DFT results

Q: What does DFT-PBE give for HfGeSi4N8 (#6)?
A: The volume is 12.0 Å3/atom.

Task: estimate the DFT-PBEsol result for ZrMoSi2 (#25) (on the lattice of TiMoSi2).
Answer: electronic density of states near the Fermi level (within about 0.2 eV) 0.399 states/eV per atom and average Fermi velocity 6.074 10⁵ m/s

Q: What does MACE-MPA-0 (machine-learned potential) give for Ba2TiSnO6 (#25)?
A: The volume is 14.0 Å3/atom.

Q: What does DFT-PBEsol give for RuCo3NiSi10 (#8) (at 8 GPa)?
A: The volume is 12.5 Å3/atom.

Task: estimate the PBE+D3(BJ) result for Ga4SeS3 (P3m1) (-0.8% biaxial strain in the (0001) plane) (remark: doubtful).
Answer: electron effective mass 0.56 m₀

Q: What does DFT-PBE give for Sc2InN3 (#164) (on the lattice of Sc2GaN3)?
A: The mean clamped-ion dielectric constant is 9.158, the zero-frequency electronic refractive index (directional average) is 3.026 and the optical anisotropy Δn (n_e − n_o) is -0.109.

Q: What does HSE06@PBE give for HfO2 (P42/nmc) (+1% biaxial strain in the (001) plane)?
A: The calculated minimum vertical band gap is 6.478 eV.
In the lab, unstrained HfO2 (phase not stated) shows a smallest direct gap of 5.9 eV.

Task: estimate the DFT-PBE result for ordered In0.75Ga0.25Te0.5Se0.5 (#22) (+0.5% biaxial strain in the (100) plane).
Answer: E_strain 0.038 meV/atom and avg. in-plane stress (+ = tension) 0.202 GPa